Within r2SCAN ΔSCF on r2SCAN+rVV10 geometries, a surface Ir atom (bonded to 9 Ir, and to N of the adsorbate; 0.2 Å above the adsorbate-free surface's top heavy atom; one of 2 alike) beside intact adsorbed Hf(NEtMe)4 on bare (111)-oriented iridium surface (surface concentration Γ = 0.63 nm⁻²) (remark: its lab check passed, but had no case like this) is found to have an Ir 4f7/2 BE (vs. EF, one-point calibration to experiment) of 60.65 eV, an Ir 4f7/2 core-level shift with respect to the substrate line of -0.15 eV, an initial-state Ir 4f7/2 chemical shift referenced to the substrate signal of -0.27 eV and a final-state contribution to the Ir 4f7/2 core-level shift relative to the substrate peak of 0.12 eV.